Simulation summary

CoNi6Ge (P-6m2, No. 187), middle pair
functional: PET-OMat-S (machine-learned potential)
E(pair) − E(isolated defects): 0.011 eV

Cd4P7Te (P1), middle pair
functional: PET-OMat-S (machine-learned potential)
E(pair) − E(isolated defects): -0.282 eV

W2Mo2Si6GeC9 (R3m, No. 160), middle pair
functional: PET-OMAD-S (machine-learned potential)
remark: doubtful: the cell's symmetry or starting geometry may have kept it from a lower structure
E(pair) − E(isolated defects): -2.091 eV

Ru2Zn11In (P1, No. 1), close pair
functional: HSE06
remark: doubtful: it includes the strain energy of another functional's geometry
E(pair) − E(isolated defects): 0.053 eV

BaNb6AgO9 (Cm), close pair
functional: PBEsol
remark: doubtful: the reference from which the result counts may be unsound
E(pair) − E(isolated defects): -0.356 eV

Ba3AlSb2SO8 (P-1, No. 2), close pair
functional: HSE06
remark: doubtful: it includes the strain energy of another functional's geometry
E(pair) − E(isolated defects): -0.717 eV

Zn4Ge4SiAs7 (P1, No. 1), close pair
functional: r2SCAN+D3(BJ)-ATM+SOC
remark: doubtful: it includes the strain energy of another functional's geometry
E(pair) − E(isolated defects): -0.086 eV

Ga9Al6P3As10Te2 (P1, No. 1), far pair
functional: r2SCAN+D4
remark: doubtful: the reference from which the result counts may be unsound
E(pair) − E(isolated defects): 0.002 eV

Mg2Al4Ti2SO11 (P1, No. 1), middle pair
functional: PBEsol
remark: doubtful: the cells may differ in a second way, such as a distortion that only some of them made, so their differences needn't come from the stated change
E(pair) − E(isolated defects): 0.168 eV

Ca4Y7PbO16 (C2, No. 5), middle pair
functional: r2SCAN+rVV10
E(pair) − E(isolated defects): -0.614 eV

Mg4NiB15 (P1, No. 1), far pair
functional: PBEsol
remark: doubtful: the reference from which the result counts may be unsound
E(pair) − E(isolated defects): -1.060 eV

Y6Sc6ON11 (P-1, No. 2), close pair
functional: r²SCAN
E(pair) − E(isolated defects): 0.283 eV